Computed values

We ran diffusion Monte Carlo on orpiment (arsenic trisulfide) (r2SCAN+rVV10 optimized structure) and found that its binding energy per atom relative to free atoms is 3.05 eV/atom. Experimentally, As2S3 (phase not stated) has a cohesive energy of 3.32 eV per atom (heats of formation).